{"compound": "ZrO2 (Pca2₁) doped with Ti at 12.5% of the cation sublattice", "system": "ε = -2% (biaxial), (111) film, Zr28Ti4O64 SQS supercell, uniform P reversal along the tetragonal-mediated path", "method": "r²SCAN+rVV10", "remark": "this method missed its lab check; the tetragonal structure is distorted; real films switch at far lower fields", "E_c (intrinsic, max. path slope, forward) [MV/cm]": 11.0, "theoretical intrinsic coercivity from the steepest slope of the polarization-reversal path, backward [MV/cm]": 9.5}
{"compound": "AlH(CH3)2 adsorbed on Al-terminated RuAl(100) precovered with 1.9 PF3 per nm²", "system": "1.07 nm² cell", "method": "rev-vdW-DF2", "remark": "it may split as it lands", "adsorbate net charge from Bader charge analysis [e]": -0.27, "adsorption-induced work function change [eV]": -0.16, "maximum harmonic vibrational wavenumber of the adsorbate [1/cm]": 3007}
{"compound": "cubic aluminum phosphide", "system": "Sr(Al), at the chemical-potential limit giving the lowest formation energy, Δμ(Sr) = -2.39 eV, Δμ(Al) = -1.25 eV (elemental references)", "method": "r²SCAN with HSE06 band edges", "remark": "not converged with the cell's size; not checked against measurements", "charge-state +1 formation energy (E_F at the VB maximum) [eV]": 2.85, "charge-state 0 formation energy (E_F at the VB maximum) [eV]": 3.23, "charge-state -1 formation energy (E_F at the VB maximum) [eV]": 4.30, "formation energy ΔE_f with the Fermi level at the center of the bandgap [eV]": 3.16}
{"compound": "AlF3 in the amorphous phase", "system": "ligand transfer F* + Sn(acac)2 → acac* + SnF(acac), which hands acac to a top Al atom (originally bonded to 5 F), 1.39 nm² surface cell", "method": "ωB97M-V//r²SCAN+rVV10", "remark": "r2SCAN+rVV10 missed its lab check on barriers; a higher saddle may lie on the way; a lower path may exist; one site of one small amorphous model; the barrier may be largely the molecule's release from another site; the saddle may be that of another motion", "activation energy from the adsorbed state [eV]": 2.27, "TS energy relative to separated reactants [eV]": -0.09, "E_a,rev (from the adsorbed products) [eV]": 1.29}
{"compound": "hafnon (hafnium silicate)", "system": "Ni(Hf), spin-polarized, total moment 2 μB at charge state 0 and 3 μB at charge state -1", "method": "HISS", "remark": "this method missed its lab check", "acceptor ionization energy (0/1-) [eV]": 1.99, "(0/1-) level's depth below the conduction band minimum [eV]": 6.21}
{"compound": "4H-SiC", "space_group": "P63mc", "system": "Ag on Si's site, 4H polytype, charge 0, spin 3/2, on the hexagonal site of Si, about C3v symmetry, nucleus: Si with 4 C at 1.85 to 1.88 Å, 3.12 Å from the atom with the most spin, mean of 3 alike", "method": "r²SCAN on HSE06 geometries", "∫(ρ↑ − ρ↓) dV over the atom's Voronoi cell [electrons]": 0.010}
{"compound": "elementary step Rh(CH2CHCH)(CO)2* + * → Rh(CO)2* + CH2CHCH* on Rh(100)", "method": "rev-vdW-DF2", "remark": "this method missed its lab check", "forward barrier E_a,fwd, referenced to the adsorbed reactant [eV]": 0.20}
{"compound": "β-Si3N4 (0001) face with 6.0 F/nm² plus 6.0 NH/nm²", "system": "one impact of a neutral 50 eV Ar atom, normal incidence, aimed 0.1 Å from the highest Si atom, on a line passing 0.93 Å from an F 1.1 Å above the top and 0.10 Å from an Si 0.1 Å below the top, slab at 0 K, depths below the host's highest atom, negative above it", "method": "r²SCAN molecular dynamics", "remark": "one trajectory, not a mean", "potential energy change at 0.8 fs [eV]": -0.01, "potential energy change at 5 fs [eV]": 0.13, "potential energy change at 9.2 fs [eV]": 1.66, "potential energy change at 13.6 fs [eV]": 8.89, "potential energy change at 18.7 fs [eV]": 10.57, "potential energy change at 25 fs [eV]": 18.96}
{"compound": "amorphous oxide of In and Ga in the atomic ratio 1:5", "system": "O atom (neighbours Ga at 1.84 Å (which has 4 O), Ga at 1.89 Å (4 O), In at 2.20 Å (5 O); 2.44 Å from the defect) at an O vacancy (charge +2; the missing O was bonded to 3 Ga; nearest metals Ga at 2.1 Å, Ga at 2.6 Å, Ga at 2.7 Å, Ga at 3.1 Å and Ga at 3.4 Å), spectral broadening 1 eV, measured ZnO peak used as the energy calibration standard", "method": "r²SCAN with a full core hole", "remark": "not checked against measurements; a learned potential made the glass; includes a lasting rearrangement of the glass", "O K-edge XANES peak height (absolute cross section, peak 1 of 3) [Mb]": 1.63, "O K-edge XAS peak cross-section (peak 2 of 3) [Mb]": 0.88, "σ_abs at the 3rd of 3 O K-edge peaks [Mb]": 0.42}
{"compound": "niobium diboride", "space_group": "P6/mmm", "system": "H(i), lowest-energy site, H coordinated by 1 B, relative to gas-phase H2", "method": "RPBE on rescaled r²SCAN geometries", "remark": "not checked against measurements; the real crystal is probably full of vacancies, unlike this ideal one", "E_sol (no ZPE) [eV]": 2.39, "solution energy including r2SCAN zero-point energy [eV]": 2.49}
{"compound": "SiH3CH3(ads) → CH3(ads) + SiH3(ads) on Si-terminated MoSi2(112) (tetragonal phase) precovered with 16.9×10¹⁴ Si atoms/cm²", "system": "surface cell area 1.24 nm²", "method": "r²SCAN+rVV10//rev-vdW-DF2", "remark": "the same calculation in rev-vdW-DF2 missed its lab check on clean surfaces' barriers; the layer has a lower arrangement that the search missed; the surface itself rearranges; counts from the reactant's rearranged layer; the top may be too high, as its layer is in a higher form than the reactant's; the clean surface was searched harder than the layer", "E_TS(covered) − E_TS(clean), both relative to the gas phase [eV]": 0.16}
{"compound": "bare TiN(100)", "system": "Si atom (in I3Si; bonded to 3 I, and to Ti of the surface) of reacted SiI4 (split into I3Si (on Ti) and I (on Ti)), coverage 0.86 per nm²", "method": "r²SCAN ΔSCF on r²SCAN+rVV10 geometries", "remark": "its lab check passed, but had no case like this; other products may be lower", "Si 2p3/2 core-level binding energy (CLBE, Fermi-level reference, aligned to one measured peak) [eV]": 101.03}